Si₃H₈ adsorbate on the silicon-terminated (112) face of tetragonal-phase MoSi₂
functional: rev-vdW-DF2
remark: this method missed its lab check on binding energies
harmonic free energy of adsorption at 10 Pa and 200 °C: 0.68 eV
harmonic free energy of adsorption at 10 Pa and 300 °C: 0.92 eV
harmonic free energy of adsorption at 10 Pa and 400 °C: 1.16 eV

Si₃Ti₅ [P6₃/mcm], Moᵢ defect
functional: r2SCAN
remark: not checked against measurements; a lower, disordered structure isn't counted; it pushes an atom of Si off its site
dissolution energy of Mo, referenced to bulk Mo: 2.81 eV

gaseous RhH(CO)4, name: tetracarbonylhydridorhodium
functional: binary-encounter-Bethe (BEB) theory on Hartree-Fock orbitals with an ωB97M-V threshold
remark: not checked against measurements; Hartree-Fock's electronic state may differ from DFT's
total electron-impact ionization cross section at 10 eV: 0.258 Å²
total electron-impact ionization cross section at 12 eV: 0.728 Å²
total electron-impact ionization cross section at 15 eV: 1.74 Å²
total electron-impact ionization cross section at 20 eV: 3.83 Å²
total electron-impact ionization cross section at 30 eV: 8.65 Å²
total electron-impact ionization cross section at 50 eV: 13.3 Å²

gas-phase dissociative electron attachment e⁻ + MoO2Cl2(OMe2) → MoO2Cl2⁻ + Me2O
functional: PBE0-D3(BJ)//ωB97X-D3(BJ)
remark: not checked against measurements
thermodynamic threshold (T = 0 K): -2.18 eV

gas-phase reaction BEtCl2 → BHCl2 + C2H4
functional: CCSD(T)//PBE0-D3(BJ)
remark: the same calculation in ωB97M-V missed its lab check
enthalpy of activation at 298 K (one step): 186.0 kJ/mol

tetragonal (P42/nmc) HfO2 with Ca on 6.25% of the cation sites and compensating vacancies on 3.12% of the O sites, clamped to the polar phase's (111) plane at -2% biaxial strain, in its own lowest orientation, one quasi-random Hf30Ca2O62 cell
functional: r2SCAN
remark: not checked against measurements; the tetragonal cell is distorted, and is tetragonal only on average
average high-frequency dielectric constant ε_∞: 4.59

antiparallel bilayer of MoSe2 on WSe2 in AbA AcA stacking, sites lettered from the bottom, anions in capitals, strained to a common lattice
functional: r2SCAN+rVV10
remark: not checked against measurements
energy relative to AbA BaB stacking: 72.65 meV per unit cell
interlayer distance between facing atomic planes: 3.854 Å
dipole potential step (upper vacuum relative to lower vacuum): -16.8 mV

gas-phase reaction TiCl3(iPr-amd) → TiCl3 + iPr-amd, iPr-amd: N,N'-diisopropylacetamidinato
functional: r2SCAN-D4//PBE0-D3(BJ)
remark: not checked against measurements
reaction enthalpy for bond cleavage at 298 K: 349.1 kJ/mol

ferroelectric LiTaO3 [R3c], Sb on Li's site, in the growth that favours it most, with chemical potentials relative to the elements of 0 eV for Sb and -2.64 eV for Li
functional: r2SCAN with HSE06 band edges
remark: not checked against measurements
defect formation energy at the valence band maximum (q = +3): -7.67 eV
defect formation energy at the valence band maximum (q = +2): -4.86 eV

(110) ZnF₂ surface, reaction Zn* + 2 F* + 2 Ga(NMe2)3(g) → Zn vacancy + Zn(NMe2)2(g) + 2 GaF(NMe2)2(g) at a top Zn atom (originally bonded to 5 F), 1.65 nm² cell
functional: r2SCAN+rVV10
remark: this method missed its lab check on which materials etch
ΔE_rxn per atom removed (overall reaction): 3.80 eV

hydrolysis of the Si-Si bond in Si(SiH₃)₂(OH)-SiH₃ (a cluster model of silicon) in aqueous solution, 6 further explicit waters, in pure water, associative path
functional: r2SCAN-D4/SMD//B3LYP-D4
remark: this method missed its lab check
Gibbs free energy of activation ΔG‡ at 25 °C for the greatest climb from the reactants or any previously reached minimum: 84.4 kJ/mol
log₁₀(k_TST/s⁻¹) per bond (pure H₂O, 25 °C): -2.0

B(O)H → BO + H (gas phase)
functional: PBE0-D3(BJ)//ωB97X-D3(BJ)
remark: not checked against measurements
bond strength (BDE, 0 K): 4.63 eV

Σ67 (337)[1-10] symmetric tilt grain boundary in fcc Rh
functional: PBEsol + Landauer transport
remark: the same calculation in r2SCAN missed its lab check; a lower structure may exist
specific resistance: 0.315 fΩ m²
mean electron reflectance: 42.3 %
ballistic Landauer conductance per unit area: 1.342 ×10¹⁵ S/m²

bare W(110) versus amorphous SiO2 with 4.1 OH per nm², initial uptake of HfCl4 after the inhibitor 1-hexyne (100 Pa; a full layer wherever it stays), precursor at 10 Pa
functional: transition-state theory on r2SCAN+rVV10 (no better than guessing on published processes)
remark: this method missed its lab check on sticking probabilities; first steps on ideal surfaces, not a film's selectivity; one patch of a glass that a learned potential made; the limits are for a further step that takes 1 s or no time; the slab has a lower form; this approach missed its lab check on selectivity; uptake on W(110) is rough
lower limit of log10 of the uptake-rate ratio W(110)/SiO₂ at 150 °C: -31.7
lower limit of log10 of the uptake-rate ratio W(110)/SiO₂ at 250 °C: -29.1
lower limit of log10 of the uptake-rate ratio W(110)/SiO₂ at 350 °C: -27.2
upper limit of log10(R_W(110)/R_SiO₂) for uptake at 150 °C: -25.0
upper limit of log10(R_W(110)/R_SiO₂) for uptake at 250 °C: -21.1
upper limit of log10(R_W(110)/R_SiO₂) for uptake at 350 °C: -18.4

the aqueous cleavage of the Si-O bond of Si(OH)3-OSi(OH)3 (a cluster model of SiO2) by F⁻ with NH4⁺, 3 further explicit waters, etchant at 1 mol/L, its parts already together, associative path
functional: ωB97M-V/C-PCM//B3LYP-D4
remark: this method missed its lab check; the change with temperature is unreliable
log10 of the pseudo-first-order Eyring rate constant per bond in s⁻¹ at 80 °C and 1 mol/L preassociated etchant: 4.3

SiHBr₃(ads) → SiBr₃(ads) + H(ads) on Si-terminated C54-phase TiSi₂(111)
functional: harmonic transition-state theory on RPBE//rev-vdW-DF2
remark: no saddle, as the path falls straight to the products
log10 of the reverse rate constant in s⁻¹ at 300 °C, per site at unit coverages: 6.8
log10 of the fraction of gas-phase collisions with the surface that lead to reaction at 300 °C: -8.4